Simulation summary

Crystal & Symmetry & System & Functional & Remark & Result \\
\hline
MgZn$_{3}$Se$_{4}$ & No. 121 & (102) facet, MgZn$_{3}$Se$_{4}$ termination above MgZn$_{3}$Se$_{4}$, from the bulk band edges & r2SCAN & - & electron affinity (EA) 3.9 eV \\
Sr$_{3}$Ga$_{4}$ & No. 71 & (013) facet, Sr termination above Ga & r2SCAN & - & scalar surface stress ½ Tr f (positive if tensile) 0.5 N/m \\
fergusonite HoTaO$_{4}$ & No. 15 & V$_\text{Ho}$ defect & r2SCAN with HSE06 band edges & - & FWHM at 300 K of the luminescence from electron capture by a centre of charge -2 0.71 eV \\
Sc$_{3}$Rh$_{5}$B$_{2}$ & No. 127 & (110) facet, 2 Sc termination above ScRh$_{2}$ and, on the other side, ScRh$_{2}$ termination above B & r2SCAN & - & mean surface energy γ 2.27 J/m²; average isotropic surface stress (positive = tensile) 2.7 N/m \\
zinc-blende ZnTe & No. 216 & Cl$_\text{i}$ diffusion, q=-1 & HSE06 & - & 3D migration barrier 1.03 eV \\
baddeleyite (ZrO$_{2}$) & - & Mg$_\text{Zr}$-Nb$_\text{Zr}$ complex & r2SCAN & the host may rearrange around Mg_Zr–Nb_Zr(+1) & (+1/-1) level relative to the valence band maximum 0.36 eV \\
half-Heusler ScPdSb & F-43m & interstitial H, in the growth that favours it most & r2SCAN with HSE06 band edges & - & formation energy ΔE$_{f}$ with the Fermi level at the center of the bandgap 1.73 eV \\
LuMoO4Br & P-1 & (01-1) surface, ending in O over Br and Lu, from the bulk band edges & HSE06 & - & ionisation energy 8.3 eV \\